PBEsol on HSE06 geometries predicts that a cadmium substitutional on aluminum (CdAl) in wurtzite AlN (space group P6₃mc, #186) (charge +1, spin 1, about C1 symmetry, nucleus: Al with 4 N at 1.87 to 1.89 Å, 1.89 Å from the atom with the most spin, the lower in isotropic coupling's size of 2 such) has a quadrupole coupling eQVzz/h of ²⁷Al of -3.14 MHz and a net spin on the atom (in its Voronoi cell) of 0.000 electrons.
PBEsol on HSE06 geometries predicts that interstitial rhodium (Rhᵢ) in α-Al₂O₃ (charge +1, spin 1, about S6 symmetry, nucleus: Al with 6 O at 1.83 to 2.06 Å, 2.84 Å from the atom with the most spin, mean of 6 alike) has a quadrupole coupling eQVzz/h of ²⁷Al of 1.96 MHz and a net spin on the atom (in its Voronoi cell) of -0.002 electrons.